Within LDA, Zr3AlC (space group Pm-3m) is found to have an energy of formation of -0.6 eV/atom.
Within GGA-PBEsol, YLu₃B₄ (space group No. 8) is found to have an energy of formation of -0.4 eV/atom.